GGA-PBEsol predicts that the band of the antisymmetric N-H stretch of NH2 bonded to Hf (3 modes per cell) at the reacting site after the step N-HfCl(NH2)2* + NH3 → N-Hf(NH2)3* + HCl (earlier: HfCl4 binds at N-H and loses Cl as HCl, then NH3 replaces the grafted group's Cl with NH2, releasing HCl (twice)) on β-Si3N4(0001) with 6.0 NH2 and 6.0 NH per nm² (1.5 nm² cell) (remark: not checked against measurements; the product may have lower forms) has an absolute IR intensity A per cell (E-field perpendicular to the surface) of 0.2 km/mol.
GGA-PBEsol gives the band of the Ga-O stretch of O bonded to two Ga and In (one mode per cell) at the reacting site before the step O-GaMe2* + H2O → O-GaMe(OH)* + CH4 (earlier: GaMe3 binds at O-H and loses Me as CH4) on amorphous InGaZnO$_4$ with a surface OH density of 6.9 nm⁻² (in-plane cell area of 1.2 nm²) (remark: not checked against measurements; one small patch, and a learned potential made the glass; noisy force constants) an absolute IR intensity A per cell (E-field perpendicular to the surface) of 12 km/mol.